formula  symmetry  system  method  remark  result
hafnon (hafnium silicate)  -  Hᵢ–Si_Hf complex, charge -1, C1 symmetry, local vibrational mode: the 3rd highest of 4, mostly of atoms other than the defect's H and Si, in a phonon gap  HSE06 at r2SCAN's lattice  its lab check passed, but had no case like this  harmonic wavenumber ν̃ 829 cm-1
h-BN  P63/mmc  Mo on B's site  r2SCAN+rVV10  -  Q_Bader(Mo), q = +2 2.09 e; Q_Bader(Mo), q = +1 1.86 e; Q_Bader(Mo), q = -1 1.45 e; Q_Bader(Mo), q = -2 1.22 e
unsupported 5-cation-layer (111) slab cleaved from ferroelectric o-ZrO₂ (Pca21)  -  polar axis along c, under +3% biaxial strain, clean surfaces  r2SCAN+rVV10  not checked against measurements  in-plane stress along the 7.39 Å cell edge in the bulk crystal at the same strain (tensile positive) 8.37 GPa; σ_22 for bulk material strained to match the film (axis 2 in-plane and perpendicular to the 7.39 Å cell edge, tension positive) 8.00 GPa; in-plane shear stress along the 7.39 Å cell axis (absolute value, bulk reference at the same strain) 1.00 GPa
dissociation of adsorbed WBr₄ into WBr₃* and Br* on Si-terminated t-WSi₂(112) (tetragonal)  -  -  rev-vdW-DF2  the saddle has no imaginary mode on a rigid slab; the saddle is mainly another motion than the bond's breaking; further bonds break past the saddle  W-Br separation at the saddle point for the dissociating bond 2.88 Å; net charge on the adsorbate at the saddle point (Bader partitioning) -1.06 e; ΔZPE‡ (forward) -0.01 eV
hexagonal cobalt  #194  relaxed [21̄1̄0] tensile loading at a fixed hydrostatic pressure of −2 GPa, stress and strain measured from equilibrium at that pressure  DFT (PBEsol)  -  lowest phonon frequency at 7.5% tensile strain (small-supercell wavevectors, translational modes excluded, negative if imaginary) 3.20 THz
gaseous CrO2Cl2  -  name: dichlorodioxochromium  ωB97X-D3(BJ)  -  zero-point vibrational energy 0.288 eV; lowest harmonic vibrational wavenumber 144 cm-1; highest ν_harm 1168 cm-1
4H-silicon carbide  -  V_C–O_C complex, 4H polytype, charge +1, spin 1/2, on the hexagonal site of C and the quasi-cubic site of C, about Cs symmetry, nucleus: Si with 4 C at 1.88 to 1.93 Å, 3.12 Å from the atom with the most spin, mean of 2 alike  HSE06 hybrid DFT  -  integrated spin magnetization in the atom's Voronoi volume 0.006 electrons; p-orbital spin population in the atom's PAW sphere 0.002 electrons; d-orbital spin population in the atom's PAW sphere 0.001 electrons
A-lanthanum oxide  -  Hᵢ–Hᵢ complex, charge -1, spin 1/2, about C2 symmetry, nucleus: H with 6 O at 2.46 to 2.47 Å and 6 La at 2.71 to 2.77 Å, part of the defect and with the most spin  PBEsol on HSE06 geometries  this charge is never the stable one  isotropic hyperfine constant a of the ¹H nucleus 939 MHz; ¹H anisotropic hyperfine constant b (A∥ = a + 2b) 1.92 MHz; integrated spin magnetization in the atom's Voronoi volume 0.551 electrons
amorphous InGaZnO4 of low density (5.53 g/cm³)  -  O atom (neighbours Ga at 1.84 Å (which has 4 O), In at 2.16 Å (6 O), Zn at 2.19 Å (5 O), In at 2.32 Å (6 O)), defect-free, quenched sample 2, 1 eV broadening, energy scale calibrated to ZnO's measured peak  r2SCAN with half a core hole  such values missed their lab check; a learned potential made the glass  leading-edge position of the O K-edge XAS at σ_abs = 0.25 Mb 531.94 eV; spectral centroid E_c of the oxygen K-edge absorption in the range 528 to 548 eV 538.48 eV; oxygen K-edge absorption peak energy (1st of 2 peaks) 534.7 eV; O K-edge NEXAFS peak energy (2nd peak out of 2) 539.1 eV
reaction Ti(C6H6)2* → Ti(cyclo[CCHCHCHCHCH])(C6H6)* + H* on Si-terminated C54-TiSi2(111) precovered with 15.4 Si per nm²  -  cell cross-section 1.82 nm^2  harmonic transition-state theory on RPBE//rev-vdW-DF2  the barrier may be too high, as the path starts above the reactants' lowest state; the layer is metastable; the barrier may be too low, as DFT didn't follow the whole path  base-10 logarithm of the reactive sticking coefficient at 300 °C -16.0
surface reaction NH₃* + O* ⟶ NH₂* + OH* on the W(110) slab  -  -  harmonic transition-state theory on RPBE//rev-vdW-DF2  -  log10 of the reverse rate coefficient in s⁻¹ per surface site at 300 °C, for unit coverages of the reacting species 9.1
the reaction OC(O)CC(O)CF2O* → CF2C(O)CC(O)O* + O* on Cu(111)  -  -  optB88-vdW//rev-vdW-DF2  not checked against measurements  surface reaction energy ΔE, each adsorbate in its own cell 1.13 eV
cubic iridium  #225  N diffusing interstitially  RPBE + harmonic transition-state theory on rescaled r2SCAN geometries and vibrations  the same calculation in r2SCAN missed its lab check on diffusivities  log10 of the diffusion coefficient in m²/s at 100 °C -33.9; log10 of the diffusion coefficient in m²/s at 400 °C -21.6; log10 of the diffusion coefficient in m²/s at 800 °C -15.8; Arrhenius activation energy E_a of diffusion at 400 °C 2.06 eV; base-10 logarithm of the Arrhenius prefactor for diffusion in m²/s at 400 °C -6.1
unsupported 6-cation-layer Hf₀.₅Zr₀.₅O₂ (100) slab cleaved from the monoclinic P21/c phase  -  alternate-plane Hf/Zr ordering, ε_biaxial = -3%, bare surfaces  one-shot HSE06 on r2SCAN+rVV10 orbitals and geometries  not checked against measurements; the k-mesh can miss a band edge  ionisation energy (mean of both faces) 8.30 eV; electron affinity χ (two-surface average) 2.80 eV; computed E_g (counting any surface states) 5.51 eV
monoclinic (P21/c) HfO2 with Ba on 3.12% of the cation sites and compensating vacancies on 1.56% of the O sites  -  clamped to the polar phase's (111) plane at -1% biaxial strain, in its own lowest orientation, one quasi-random Hf31BaO63 cell  r2SCAN meta-GGA  not checked against measurements  energy relative to the polar orthorhombic Pca2_1 film 21.2 meV per formula unit
gas-phase dissociative ionization e⁻ + Co(CO)(NO)(CNMe) → Co(CO)(CNMe) + NO⁺ + 2 e⁻  -  CNMe: methyl isocyanide  r2SCAN-D4//ωB97X-D3(BJ)  not checked against measurements; the double hybrid and the other functionals disagree  thermochemical threshold at 0 K 11.94 eV